DFT results

Task: estimate the OFR2 result for Pd3In (Pm-3m).
Answer: calculated electronic band gap 0.00 eV

Q: What does hybrid DFT (HSE06) give for ordered RhSn0.5Si0.5S (No. 4) (2/2 superlattice)?
A: The calculated electronic band gap is 0.27 eV.

Q: What does DD-r2SCANH give for CaGeMgN4Si (No. 82) (1/1 superlattice)?
A: The calculated electronic band gap is 5.00 eV.

Task: estimate the DFT-PBEsol result for the barium calcium tin oxide BaCa2SnO (No. 123).
Answer: calculated electronic band gap 0.00 eV

Task: estimate the DFT-PBEsol result for the Cu-Au-Ag-In compound CuAuAgIn (No. 25) (1/1 superlattice).
Answer: calculated electronic band gap 0.00 eV

Q: What does DFT (r2SCAN) give for AsLaRu2Si (No. 107)?
A: The calculated electronic band gap is 0.00 eV.

Q: What does hybrid DFT (HSE06) give for the lithium lutetium palladium germanide LiLuPdGe (No. 216)?
A: The calculated electronic band gap is 0.56 eV.

Q: What does MGGAC give for the niobium tin arsenide NbSnAs (No. 129)?
A: The calculated electronic band gap is 0.00 eV.

Task: estimate the DFT (r2SCAN) result for the yttrium boride Y5B (No. 166).
Answer: calculated electronic band gap 0.00 eV

Q: What does hybrid DFT (HSE06) give for Sc6Ru4FeCo (P4/mmm) (2 + 2 superlattice)?
A: The calculated electronic band gap is 0.00 eV.

Q: What does mBEEF give for Ag2SSe2Si (No. 36)?
A: The calculated electronic band gap is 1.37 eV.

Q: What does PBEsol+DMFT give for CoFeGa2Ir2Mn2 (No. 115)?
A: The calculated electronic band gap is 0.00 eV.

In the lab, GeRh (Pnma) shows a band gap of 0 eV (B31 (MnP type), a metal, no gap).
Q: What does HISS give for MnP-type GeRh?
A: The calculated electronic band gap is 0.00 eV.

Task: estimate the DD-r2SCANH result for PNCl2 (Cmc21).
Answer: calculated electronic band gap 8.09 eV

Q: What does hybrid DFT (HSE06) give for the indium bismuth vanadium oxide InBiV2O8 (No. 82) (1/1 superlattice)?
A: The calculated electronic band gap is 2.73 eV.

Q: What does HISS give for CNTaTi (No. 12)?
A: The calculated electronic band gap is 0.00 eV.

Task: estimate the DFT-PBEsol result for the Mo-Pd compound MoPd3 (No. 139).
Answer: calculated electronic band gap 0.00 eV

Q: What does OFR2 give for the indium boride InB2 (No. 191)?
A: The calculated electronic band gap is 0.00 eV.

Q: What does hybrid DFT (HSE06) give for Cu3FeS2Se2 (No. 35) (1/1 superlattice)?
A: The calculated electronic band gap is 0.00 eV.

In experiments on CaCl2 (Pnnm), the band gap is 10.5 eV (single crystal, XPS and quantum yield).
Q: What does HSE06@PBE give for the calcium chloride CaCl2 (No. 136)?
A: The calculated electronic band gap is 7.10 eV.

Task: estimate the vdW-DF2 result for the Ta-Cu-Ni-Pd compound TaCuNiPd (No. 25) (2/2 superlattice).
Answer: calculated electronic band gap 0.00 eV

Task: estimate the HISS result for Zr2SiGe3 (Amm2).
Answer: calculated electronic band gap 0.00 eV

Task: estimate the hybrid DFT (HSE06) result for BCPt6Sr2 (No. 99) (1/1 superlattice).
Answer: calculated electronic band gap 0.00 eV

Task: estimate the hybrid DFT (HSE06) result for the iridium tin sulfide IrSnS (No. 14).
Answer: calculated electronic band gap 1.10 eV

Task: estimate the hybrid DFT (HSE06) result for the Pt-Ni-Cu compound Pt4NiCu3 (No. 123).
Answer: calculated electronic band gap 0.00 eV

Task: estimate the HSEsol result for the Sr-Ca-Pd-Ga compound SrCaPd2Ga (No. 3) (2/2 superlattice).
Answer: calculated electronic band gap 0.00 eV

Task: estimate the hybrid DFT (HSE06) result for BCNi2 (No. 38) (1/1 superlattice).
Answer: calculated electronic band gap 0.00 eV

Task: estimate the HISS result for the zirconium platinum cobalt silicide Zr2PtCo3Si4 (No. 115).
Answer: calculated electronic band gap 0.00 eV

Task: estimate the SCAN result for the La-Ag-Al-Pb compound LaAg2AlPb (No. 107) (1/1 superlattice).
Answer: calculated electronic band gap 0.00 eV

Task: estimate the WC result for ordered Mg0.5Cd0.5Te (No. 164) (1/1 superlattice).
Answer: calculated electronic band gap 0.00 eV

Task: estimate the TASK result for ordered CdSe0.5S0.5 (No. 156) (3/3 superlattice).
Answer: calculated electronic band gap 2.13 eV

Measurements on PtV3 (Pm-3n) find a band gap of 0 eV (A15, a metal, no gap).
Q: What does DFT (r2SCAN) give for A15 PtV3?
A: The calculated electronic band gap is 0.00 eV.